Simulation summary

* NbMoSi2C4 (P3m1), P3m1 order with 20% unlike pairs: HSE (remark: doubtful: it includes the strain energy of another functional's geometry) formation energy 0.14 eV/atom
* CsLiWO4 (I-4): GGA-PBEsol formation energy -2.22 eV/atom
* Si2S3Se (P-1), P-1 order with 0% unlike pairs: HSE06+BSE binding energy of the lowest direct exciton 1.313 eV, refractive index at 589 nm with excitons 2.202
* CoAu5 (P4/mmm), +0.75% biaxial strain in the (001) plane: r2SCAN+rVV10 volume 16.5 Å³/atom
* ordered MnCl0.5I2.5 (Amm2): r2SCAN+rVV10 formation energy -0.91 eV/atom
* PtNiSi (P4/nmm): PET-OMat-S (machine-learned potential) formation energy -0.65 eV/atom
* TiTaCo4Pt2 (Pmm2): EAM (force field) shear modulus (Hill average) 63.18 GPa, Young's modulus (Hill average) 171.5 GPa, Poisson's ratio (Hill average) 0.357, longitudinal speed of sound in a polycrystal 4.660 km/s, transverse speed of sound in a polycrystal 2.195 km/s, elastic Debye temperature 308.7 K
* PuSi (Pm-3m): DFT-LDA (remark: without LO-TO splitting) highest zone-center phonon frequency 231 cm-1